Within r²SCAN+rVV10, Ba-substituted Pbca HfO2 (antipolar orthorhombic), Ba/(all cations) = 3.12%, compensating O vacancy site fraction = 1.56% (clamped to the polar phase's (001) plane at +3% biaxial strain, in its own lowest orientation, one quasi-random Hf31BaO63 cell) is found to have a mean q_B(Ba) of 1.55 e, a mean q_B(Hf) of 2.73 e and a mean q_B(O) of -1.37 e.

Within r²SCAN+rVV10, polar Pca2₁ Hf0.5Zr0.5O2 containing Ba on 3.12% of cation sites together with compensating O-site vacancies on 1.56% of O sites ((001) film at -2% biaxial strain, one quasi-random Zr16Hf15BaO63 cell) is found to have a mean q_B(Ba) of 1.52 e, a mean q_B(Hf) of 2.72 e, a mean q_B(Zr) of 2.68 e and a mean q_B(O) of -1.35 e.

Ba-substituted m-phase ZrO2 (P21/c) with a Ba cation fraction of 6.25% and a compensating O-vacancy fraction of 3.12% (stress-free, one quasi-random Zr30Ba2O62 cell) was studied in r²SCAN+rVV10, where its mean q_B(Ba) equals 1.54 e, its mean q_B(Zr) equals 2.67 e and its mean q_B(O) equals -1.34 e.

Within r²SCAN+rVV10, Ba-substituted m-phase ZrO2 (P21/c) with a Ba cation fraction of 3.12% and a compensating O-vacancy fraction of 1.56% (clamped to the polar phase's (001) plane at 0% biaxial strain, in its own lowest orientation, one quasi-random Zr31BaO63 cell) is found to have a mean q_B(Ba) of 1.54 e, a mean q_B(Zr) of 2.68 e and a mean q_B(O) of -1.34 e.

Ba-substituted m-phase ZrO2 (P21/c) with a Ba cation fraction of 9.38% and a compensating O-vacancy fraction of 4.69% (stress-free, one quasi-random Zr29Ba3O61 cell) was studied in r²SCAN+rVV10, where its mean q_B(Ba) equals 1.55 e, its mean q_B(Zr) equals 2.66 e and its mean q_B(O) equals -1.34 e.

Within r²SCAN+rVV10, polar Pca2₁ Hf0.5Zr0.5O2 containing Ba on 6.25% of cation sites together with compensating O-site vacancies on 3.12% of O sites ((001) film at -2% biaxial strain, one quasi-random Hf15Zr15Ba2O62 cell) is found to have a mean q_B(Ba) of 1.52 e, a mean q_B(Hf) of 2.71 e, a mean q_B(Zr) of 2.67 e and a mean q_B(O) of -1.35 e.

P42/nmc tetragonal HfO2, Ba on 6.25% of cation sites, compensating O vacancies on 3.12% of O sites (stress-free, one quasi-random Hf30Ba2O62 cell) was studied in r²SCAN+rVV10 (remark: the tetragonal cell is distorted, and is tetragonal only on average), where its mean q_B(Ba) equals 1.55 e, its mean q_B(Hf) equals 2.73 e and its mean q_B(O) equals -1.37 e.

P42/nmc tetragonal Hf0.75Zr0.25O2, Ba on 3.12% of cation sites, compensating O vacancies on 1.56% of O sites (stress-free, one quasi-random Hf23Zr8BaO63 cell) was studied in r²SCAN+rVV10 (remark: the tetragonal cell is distorted, and is tetragonal only on average), where its mean q_B(Ba) equals 1.54 e, its mean q_B(Hf) equals 2.73 e, its mean q_B(Zr) equals 2.70 e and its mean q_B(O) equals -1.36 e.

Within r²SCAN+rVV10, polar Pca2₁ ZrO2 containing Ba on 3.12% of cation sites together with compensating O-site vacancies on 1.56% of O sites (stress-free, one quasi-random Zr31BaO63 cell) is found to have a mean q_B(Ba) of 1.53 e, a mean q_B(Zr) of 2.68 e and a mean q_B(O) of -1.34 e.